Calculated properties

Crystal; Symmetry; Case; Functional; Lattice constant a [angstrom]; c-axis lattice parameter [angstrom]; Average of the 5 shortest interatomic distances from the doping site [angstrom]; Relative change in mean atomic volume [%]
WMoO₆; No. 99; tantalum at the molybdenum position (TaMo), substituted fraction x = 1/4; PBE; 5.367; 4.038; 1.942; 0.633